Computed values

We ran PBEsol+DMFT on the (0001) Co₂GaGe₂ surface (P-3m1, #164) (slab thickness = 4.7 Å) and found that its highest long-lived on-site d-electron moment in the paramagnetic (PM) phase is 0.220 μB, its instantaneous d-shell moment (maximum over sites) is 1.408 μB and its quasiparticle mass enhancement is 1.408. When VHf₂Se₂S₄ (C2/m, #12) is calculated with PBEsol+DMFT, the highest long-lived on-site d-electron moment in the paramagnetic (PM) phase is 1.132 μB, the instantaneous d-shell moment (maximum over sites) is 1.960 μB and the quasiparticle mass enhancement is 2.022. When the (11-20) Tl₂MnSnCl₆ surface (R-3, #148) (slab thickness = 3.7 Å) is calculated with PBEsol+DMFT (remark: not the ground state), the highest long-lived on-site d-electron moment in the paramagnetic (PM) phase is 4.849 μB and the instantaneous d-shell moment (maximum over sites) is 4.865 μB. We ran PBEsol+DMFT on a neutral Sn-on-Se antisite (3-fold site) in Cr4SnSe8 (F-43m) (26-atom cell) and found that its highest long-lived on-site d-electron moment in the paramagnetic (PM) phase is 3.471 μB and its instantaneous d-shell moment (maximum over sites) is 3.681 μB. When Co_V in α-Cu₃V₂O₈ (P-1, #2) (1/4 substitution) is calculated with PBEsol+DMFT, the highest long-lived on-site d-electron moment in the paramagnetic (PM) phase is 0.856 μB. When neutral V_Ti (14-fold site) in Ti₃IrO (I4/mcm, #140) (30-atom host supercell) is calculated with PBEsol+DMFT, the highest long-lived on-site d-electron moment in the paramagnetic (PM) phase is 0.231 μB and the instantaneous d-shell moment (maximum over sites) is 1.592 μB. When neutral V_Ni (4-fold site) in TiCoNi₂Si₂ (P2₁/m, #11) (24-atom host supercell) is calculated with PBEsol+DMFT, the highest long-lived on-site d-electron moment in the paramagnetic (PM) phase is 0.204 μB and the instantaneous d-shell moment (maximum over sites) is 1.629 μB. We ran PBEsol+DMFT on the (311) Ni₃In surface (Pm-3m, #221) (slab thickness = 4.4 Å) and found that its highest long-lived on-site d-electron moment in the paramagnetic (PM) phase is 0.408 μB, its instantaneous d-shell moment (maximum over sites) is 1.018 μB and its quasiparticle mass enhancement is 2.262. When TiMoCu (P4/nmm, #129) is calculated with PBEsol+DMFT, the highest long-lived on-site d-electron moment in the paramagnetic (PM) phase is 0.095 μB, the instantaneous d-shell moment (maximum over sites) is 1.747 μB and the quasiparticle mass enhancement is 1.114. When PdZn₂F₆ (P-31m, #162) is calculated with PBEsol+DMFT, the highest long-lived on-site d-electron moment in the paramagnetic (PM) phase is 1.868 μB and the instantaneous d-shell moment (maximum over sites) is 1.901 μB. We ran PBEsol+DMFT on neutral I_Br in Rb₂PdI₂Br₄ (I4/mmm, #139) (36-atom host supercell) and found that its highest long-lived on-site d-electron moment in the paramagnetic (PM) phase is 0.019 μB and its instantaneous d-shell moment (maximum over sites) is 0.870 μB. When TiMn2 (Fd-3m) is calculated with PBEsol+DMFT, the highest long-lived on-site d-electron moment in the paramagnetic (PM) phase is 0.734 μB and the instantaneous d-shell moment (maximum over sites) is 2.166 μB. When filled skutterudite Co₄SnSb₁₂ is calculated with PBEsol+DMFT, the highest long-lived on-site d-electron moment in the paramagnetic (PM) phase is 0.074 μB and the instantaneous d-shell moment (maximum over sites) is 1.328 μB. When a neutral Al vacancy (next to 6 Al, 2 Co, 2 Ir and 4 Ni) in IrCoNiAl3 (Amm2) (24-atom cell) is calculated with PBEsol+DMFT, the highest long-lived on-site d-electron moment in the paramagnetic (PM) phase is 0.304 μB and the instantaneous d-shell moment (maximum over sites) is 1.378 μB. When neutral V_Ta in FeTa₂S₆ (C2/m, #12) (27-atom host supercell) is calculated with PBEsol+DMFT, the highest long-lived on-site d-electron moment in the paramagnetic (PM) phase is 2.121 μB and the instantaneous d-shell moment (maximum over sites) is 2.439 μB. When a film, in (100) orientation, of Nb₃W₄Mo₄ (roughly 14 angstroms thick, using the ordered phase's crystallographic axes) is calculated with PBEsol+DMFT, the highest long-lived on-site d-electron moment in the paramagnetic (PM) phase is 0.086 μB, the instantaneous d-shell moment (maximum over sites) is 1.748 μB and the quasiparticle mass enhancement is 1.049. When LaMnIn5 (P4/mmm) is calculated with PBEsol+DMFT, the highest long-lived on-site d-electron moment in the paramagnetic (PM) phase is 2.956 μB and the instantaneous d-shell moment (maximum over sites) is 3.224 μB. We ran PBEsol+DMFT on Ag₂Fe₂Rh₈AlGa₃ (I4/mmm, #139) and found that its highest long-lived on-site d-electron moment in the paramagnetic (PM) phase is 2.960 μB and its instantaneous d-shell moment (maximum over sites) is 3.102 μB. When Fe_Cu in YZrCu₄Si₄ (P4/mmm, #123) (12.5% Fe-doped) is calculated with PBEsol+DMFT, the highest long-lived on-site d-electron moment in the paramagnetic (PM) phase is 1.085 μB and the instantaneous d-shell moment (maximum over sites) is 1.843 μB. When Mn3Fe3PtNi (P4mm) is calculated with PBEsol+DMFT, the highest long-lived on-site d-electron moment in the paramagnetic (PM) phase is 3.564 μB and the instantaneous d-shell moment (maximum over sites) is 3.723 μB. We ran PBEsol+DMFT on Co₂FeNi₆ (P-1, #2) and found that its highest long-lived on-site d-electron moment in the paramagnetic (PM) phase is 2.262 μB and its instantaneous d-shell moment (maximum over sites) is 2.600 μB. When Ti_Hf in Co₂HfSi₂ (I4/mmm, #139) (1/5 substitution) is calculated with PBEsol+DMFT, the highest long-lived on-site d-electron moment in the paramagnetic (PM) phase is 0.175 μB and the instantaneous d-shell moment (maximum over sites) is 1.625 μB. When Hf₄TiN₅ (I4/m, #87) is calculated with PBEsol+DMFT, the highest long-lived on-site d-electron moment in the paramagnetic (PM) phase is 0.239 μB, the instantaneous d-shell moment (maximum over sites) is 1.481 μB and the quasiparticle mass enhancement is 1.142. When P_S (site 4 of 4) in Ta₂WVS₈ (P-6m2, #187) (1/24 substitution) is calculated with PBEsol+DMFT, the highest long-lived on-site d-electron moment in the paramagnetic (PM) phase is 0.560 μB and the instantaneous d-shell moment (maximum over sites) is 1.835 μB.